Task: estimate the HSE06 result for the (100) surface of Ca6GaAl [I4/mmm] (10.5 Å film).
Answer: work function 2.9 eV

Q: What does rVV10 give for a free-standing 2D crystal of Sn<sub>3</sub>S<sub>4</sub>Se<sub>2</sub> [No. 146] (layer number N = 1)?
A: The hole mass (harmonic mean over directions) is 0.590 m_e.

Task: estimate the r2SCAN result for the Ta<sub>2</sub>Mo<sub>3</sub>(110) surface [No. 123] (slab thickness = 9.0 Å).
Answer: mean distance to the nearest neighbour 2.702 Å, distance between the film's outermost nuclei 6.796 Å and shortest distance between two atoms 2.616 Å

Q: What does r2SCAN give for the point defect Y<sub>i</sub><sup>0</sup> in YNi<sub>3</sub>Zn<sub>2</sub> [No. 65] (relative to the pure elements, supercell of 36 atoms)?
A: The formation energy is 3.7 eV.

Q: What does r2SCAN+SOC give for the point defect V<sub>Zn</sub><sup>0</sup> (site 2 of 4) in Hf<sub>3</sub>CuZn<sub>8</sub> [No. 8] (relative to the pure elements, supercell of 36 atoms) (remark: doubtful: it includes the strain energy of another functional's geometry)?
A: The formation energy is 1.8 eV.

Q: What does PBEsol give for V<sub>5</sub>MoRu<sub>2</sub>C<sub>2</sub>N<sub>2</sub> [No. 5]?
A: The volume is 11 Å³ per atom.

Task: estimate the r2SCAN result for Ag substituting for Hg in Cu2HgSnS2Te2 [Fmm2] (1 in 4).
Answer: density of states within about 0.4 eV of the Fermi level 0.286 states/eV per atom

Q: What does MS0 give for MgCe<sub>6</sub>Sn [No. 123]?
A: The theoretical band gap is 0.0 eV.

Task: estimate the r2SCAN result for MgPb<sub>2</sub>SSe<sub>2</sub> [No. 156].
Answer: hole mass (harmonic mean over directions) 0.234 m_e

Task: estimate the PBEsol result for the (001) surface of Rb2SbF5 [Cmcm] (16.9 Å film).
Answer: theoretical band gap 4.3 eV

Q: What does vdW-DF give for the (100) surface of Co3Ni2O8 [C2/m] (13.3 Å film) (remark: doubtful: it includes the strain energy of another functional's geometry)?
A: The surface energy is 0.9 J/m².

Task: estimate the rVV10 result for Ba<sub>2</sub>MgAg<sub>3</sub>Sn<sub>4</sub> [No. 21].
Answer: density of states within about 0.4 eV of the Fermi level 0.431 states/eV per atom